According to r2SCAN, the (100) face of thiospinel CuRh2S4 (remark: on the second side of (100), nearest to Rh and S) has a ΔE‡_diss from H2(g) (r²SCAN) of 0.26 eV, a r2SCAN activation energy for dissociation of adsorbed H2 of 0.50 eV, a DFT-r2SCAN transition-state energy for bond cleavage in H2 of 0.26 eV and a dissociative chemisorption energy of H2 with fragments on neighbouring sites at the r²SCAN level of -0.41 eV.
According to the study of a molecule's splitting in DFT (r2SCAN, on a path from the gas that only a learned potential relaxed), the (10-10) face of Th5Pb4 (P63/mcm, hexagonal) (remark: on (10−10)) has a ΔE‡_diss from H2(g) (r²SCAN) of 0.00 eV.
At the r2SCAN level, the (100) face of B1 ZrN shows a ΔE‡_diss from H2(g) (r²SCAN) of 0.43 eV, a r2SCAN activation energy for dissociation of adsorbed H2 of 0.57 eV, a DFT-r2SCAN transition-state energy for bond cleavage in H2 of 0.43 eV and a molecular H2 adsorption energy (DFT, r2SCAN) of -0.15 eV.
According to r2SCAN, the (010) face of Mg2Cu2GaAl (Cmcm, orthorhombic) (remark: on (010), nearest to Cu) has a ΔE‡_diss from H2(g) (r²SCAN) of 0.66 eV, a DFT-r2SCAN transition-state energy for bond cleavage in H2 of 0.66 eV and a dissociative chemisorption energy of H2 with fragments on neighbouring sites at the r²SCAN level of -0.22 eV.
At the the study of a molecule's splitting in DFT (r2SCAN, on a path from the gas that only a learned potential relaxed) level, the (111) surface of RuPtAl2 (P4/mmm) (remark: on (111)) shows a ΔE‡_diss from H2(g) (r²SCAN) of 0.00 eV.
According to the study of a molecule's splitting in DFT (r2SCAN, on a path from the gas that only a learned potential relaxed), the (100) face of Ru2AuAl3 (Cmmm, orthorhombic) (remark: on the RuAl side of (100)) has a ΔE‡_diss from H2(g) (r²SCAN) of 0.00 eV.
At the r2SCAN level, the (001) face of ZrTiGeSi3 (Pmma, orthorhombic) (remark: on (001), nearest to Ge) shows a ΔE‡_diss from H2(g) (r²SCAN) of 0.83 eV, a DFT-r2SCAN transition-state energy for bond cleavage in H2 of 0.83 eV and a dissociative chemisorption energy of H2 with fragments on neighbouring sites at the r²SCAN level of -0.07 eV.
According to r2SCAN, the (121) face of Sc3Cu4Ge4 (Immm, orthorhombic) (remark: on (121), nearest to Cu) has a ΔE‡_diss from H2(g) (r²SCAN) of 0.31 eV, a r2SCAN activation energy for dissociation of adsorbed H2 of 0.55 eV, a DFT-r2SCAN transition-state energy for bond cleavage in H2 of 0.31 eV and a dissociative chemisorption energy of H2 with fragments on neighbouring sites at the r²SCAN level of -0.08 eV.